[r²SCAN+U] chromium vanadium oxide (CrVO₅) (space group P4/nmm, no. 129): largest atomic magnetic moment = 0.78 μB, magnetization = 0.00 T, ferromagnetic stabilization energy relative to the lowest competing magnetic order = -10 meV per magnetic atom